Computed values

AlN(10-10) surface without adsorbates, reaction NH3(g) → NH2* + H* (dissociative adsorption; NH2 goes to the Al atom and H to the N atom) at two top atoms that face each other across a trough (bare Al and bare N), 1.23 nm² surface cell by rev-vdW-DF2//r²SCAN+rVV10 (remark: r2SCAN+rVV10 missed its lab check on barriers) => activation barrier (from the adsorbed state) 0.14 eV, transition-state energy (relative to the separated reactants) -1.68 eV, reverse barrier 0.25 eV
tetragonal MoSi2 (moly disilicide) (#139), scandium-on-molybdenum substitution by PBEsol on r²SCAN geometries (remark: not checked against measurements; may not be converged with the cell's size) => solution energy (against bulk Sc and bulk Mo) 1.59 eV
Si0.5Ge0.5(100) passivated with OH on the Si end and H on the Ge end of every dimer, switching sides from one dimer to the next in the row, surface Si atom (bonded to Si and 2 Ge, and to O of the adsorbate; 1.5 Å below the adsorbate-free surface's top heavy atom) beside reacted AlMe2(OiPr) (turned into C5H14AlO2 (with OH from the slab, on Si)), 0.82 nm⁻² coverage by r²SCAN on r²SCAN+rVV10 geometries (remark: one random arrangement of the alloy; other products may be lower) => Bader charge of Si (ground state) 0.90 e, Bader charge of Si (with the core hole, counting its charge) 0.11 e
surface reaction Mo(PF3)4_ads → Mo(PF3)3_ads + PF3_ads on Mo5Si3(110), Si termination by r²SCAN+rVV10//rev-vdW-DF2 (remark: this method puts whole depositions too far uphill) => reaction energy (each species adsorbed separately) -1.08 eV
HCOOH(ads) → CHOH(ads) + O(ads) on acetylacetonate-covered Ir(111) (1.9 ligands/nm²), 1.61 nm² cell, acac: acetylacetonate by harmonic transition-state theory on rev-vdW-DF2 (remark: this method missed its lab check on clean surfaces' barriers) => log10 of the forward rate constant in s⁻¹ (200 °C) 2.1, log10 of the forward rate constant in s⁻¹ (300 °C) 3.8, log10 of the forward rate constant in s⁻¹ (400 °C) 4.9, log10 of the backward rate constant in s⁻¹ (300 °C, per site at unit coverages) 6.1
gaseous SnFBr2, name: dibromofluorotin by G0W0@ωB97X-D3(BJ)//ωB97X-D3(BJ) (remark: not checked against measurements) => binding energy of occupied level 13 (counted from the highest, with levels of like energy grouped) 17.3 eV, binding energy of occupied level 14 (counted from the highest, with levels of like energy grouped) 24.4 eV, binding energy of occupied level 15 (counted from the highest, with levels of like energy grouped) 24.7 eV, binding energy of occupied level 16 (counted from the highest, with levels of like energy grouped) 35.3 eV
the aqueous cleavage of the Si-O bond of SiF3-OSi(OH)3 (a cluster model of SiO2) by H3PO4, 4 further explicit waters, etchant at 1 mol/L, associative path by ωB97M-V/C-PCM//B3LYP-D4 (remark: this method missed its lab check; the change with temperature is unreliable; the vibrations don't confirm a saddle) => log10 of the Eyring rate per bond in s⁻¹ (80 °C, 1 mol/L of etchant) 3.1, log10 of the Eyring rate per bond in s⁻¹ (160 °C, 1 mol/L of etchant) 2.6
gas-phase protolysis NiH(tmeda)Cl + H2 → NiH2(tmeda) + HCl, tmeda: tetramethylethylenediamine by ωB97M-V//ωB97X-D3(BJ) (remark: this method missed its lab check on transition metals' reaction enthalpies; a ground state's spin is unsure) => reaction enthalpy at 298 K 135.7 kJ/mol, Gibbs energy of reaction at 100 °C and 1 bar 133.9 kJ/mol, Gibbs energy of reaction at 200 °C and 1 bar 133.5 kJ/mol, Gibbs energy of reaction at 300 °C and 1 bar 133.2 kJ/mol, Gibbs energy of reaction at 400 °C and 1 bar 133.0 kJ/mol
tetragonal SiO2 (silicon(IV) oxide) (#92), low-cristobalite structure, sheared along [010] on the (001) plane, other five stress components relaxed by r2SCAN => strain normal to the plane (at 1.4% shear strain) 0.0 %, strain normal to the plane (at 2.4% shear strain) 0.0 %, strain normal to the plane (at 3% shear strain) 0.0 %, strain normal to the plane (at 3.5% shear strain) 0.0 %, strain normal to the plane (at 4.4% shear strain) 0.0 %, strain normal to the plane (at 5.2% shear strain) 0.0 %
tetragonal TiTaN2 (#141), H bound to the Ta vacancy, H coordinated to 1 N, one Ti atom shifted from its own site onto the Ta sublattice by r²SCAN+rVV10 on rescaled r²SCAN geometries (remark: not checked against measurements; the real crystal is probably full of vacancies, unlike this ideal one; the lone vacancy reconstructs, with one Ti atom moved from its own site to a site of Ta) => binding energy of interstitial H to the vacancy (positive if they attract, without zero-point energy) 0.99 eV, binding energy of interstitial H to the vacancy (positive if they attract, with zero-point energy from r2SCAN) 0.97 eV
ferroelectric o-phase (Pca21) HfO2 (001) layer between two grounded Mo (110) contacts, 8 cation planes thick, bcc Mo strained to fit the film, abrupt single-domain model, polarization counted from cubic fluorite, with 1 O added for each outermost cation at its top interface, polarized toward the top interface by PBEsol on r²SCAN+rVV10 geometries (remark: the same calculation in HSE06 missed its lab check) => electron barrier (interface that the polarization points away from) 1.60 eV, electron barrier (interface that the polarization points toward) 1.64 eV, hole barrier (interface that the polarization points away from) 2.77 eV, hole barrier (interface that the polarization points toward) 2.73 eV
amorphous In-Ga oxide (In:Ga = 1:1), Ga atom (bonded to 4 O at 1.84 to 1.92 Å), defect-free, quenched sample 7 by HSE06 on r²SCAN geometries (remark: such values missed their lab check; a learned potential made the glass) => quadrupole coupling C_Q of ⁷¹Ga -21.2 MHz
adsorbed Al(CH3)2Cl on the aluminum-terminated (110) surface of Al3Ti already bearing 3.6 N(CH3)2 per square nanometer, surface cell area 1.4 nm² by rev-vdW-DF2 (remark: an adsorbed state may be short-lived) => net Bader charge on the adsorbate -0.04 e, work function change on adsorption 0.26 eV, highest harmonic wavenumber of the adsorbate 3017 cm-1
Ge-topped Si(001)-2×1 surface, otherwise adsorbate-free, band of the bend of GeH bonded to Ge and two Si (2 modes per cell) at the reacting site after the step SiH2* → SiH* + H* (bridging neighbouring atoms of two dimers in one row (Ge and Ge)), cell area 2.4 nm² by rev-vdW-DF2 (remark: the product may have lower forms) => harmonic wavenumber (intensity-weighted mean) 541 cm-1
GaN (gallium mononitride), ruthenium in an interstitial position, charge +1, spin 1/2, about Cs symmetry, nucleus: Ga with 4 N at 1.90 to 1.94 Å, 4.2 Å from the atom with the most spin by PBEsol on HSE06 geometries (remark: this charge is never the stable one; the isotropic part lacks core polarization) => isotropic ⁶⁹Ga hyperfine coupling a 271 MHz, axial ⁶⁹Ga hyperfine coupling b (A∥ = a + 2b) 11.7 MHz
aqueous equilibrium [Ce(H2PO4)2(H2O)6]⁺ + H2PO4⁻ ⇌ [Ce(H2PO4)3(H2O)6], ligand, in any protonation state: phosphate by r²SCAN-D4/SMD//B3LYP-D4 with no outer waters (remark: the same calculation in ωB97M-V/SMD missed its lab check; the method's mean absolute error on like measurements is 10.1 log units; Ce's f orbital was held fixed, which can move it by several kJ/mol) => log10 of the binding constant at 25 °C 4.9